amorphous HfO₂ with 6.7 OH groups/nm², Cl atom (bonded to Sn; accepting an H bond from O; one of 3 alike) of intact adsorbed SnCl4, coverage 0.84 per nm² / HSE06 ΔSCF on r²SCAN+rVV10 geometries (remark: not checked against measurements; one small patch, and a learned potential made the glass) / core-level Cl 2p3/2 binding-energy shift (relative to Cl bonded to Sn in gaseous SnCl4) -3.10 eV
bare cubic TaN(100), distorted, Cl atom (in ClSi; bonded to Si, and to Ta of the surface) of reacted SiCl2 (split into ClSi (on N and Ta) and Cl (on Ta)), coverage 0.65 per nm² / PBEsol ΔSCF on r²SCAN+rVV10 geometries (remark: not checked against measurements; the thin slab distorts; the surface is metastable, as it has a lower form; includes a rearrangement of the slab; the slab is probably too thin, so it may be 0.4 eV off; other products may be lower) / core-level Cl 2p3/2 binding-energy shift (relative to Cl bonded to Si in gaseous SiCl2, after adding the adsorbate-free surface's work function) -3.22 eV
α-cristobalite SiO₂(101) slab terminated by 2.4 Me3SiO and 2.4 OH groups per nm² of surface, Cl atom (bonded to Ta; Cl-Ta 2.26 Å) of intact adsorbed TaCl5, coverage 0.61 per nm² / r²SCAN ΔSCF on r²SCAN+rVV10 geometries (remark: not checked against measurements; one of several forms of this termination) / core-level Cl 2p3/2 binding-energy shift (relative to Cl bonded to Ta in gaseous TaCl5, a mean over 5 such atoms) -1.30 eV / initial-state part of the Cl 2p3/2 shift (relative to Cl bonded to Ta in gaseous TaCl5, a mean over 5 such atoms) -0.49 eV / final-state (screening) part of the Cl 2p3/2 shift (relative to Cl bonded to Ta in gaseous TaCl5, a mean over 5 such atoms) -0.81 eV
bare monoclinic ZrO2(-111), Cl atom (bonded to Si; Cl-Si 2.04 Å; one of 2 alike) of intact adsorbed Si2Cl6, coverage 0.75 per nm² / r²SCAN ΔSCF on r²SCAN+rVV10 geometries (remark: not checked against measurements; at best metastable, as a reacted form is lower) / core-level Cl 2p3/2 binding-energy shift (relative to Cl bonded to Si in gaseous Si2Cl6) -1.66 eV / initial-state part of the Cl 2p3/2 shift (relative to Cl bonded to Si in gaseous Si2Cl6) -0.70 eV / final-state (screening) part of the Cl 2p3/2 shift (relative to Cl bonded to Si in gaseous Si2Cl6) -0.96 eV